[r²SCAN+rVV10] LaIn15Sb16 (Cm), (010) surface plane: surface energy = 0.48 J m⁻²
[r2SCAN] LiNbO3-type ZnGeO3 (R3c), (01-15) surface (remark: may be polar): surface energy = 1.55 J m⁻²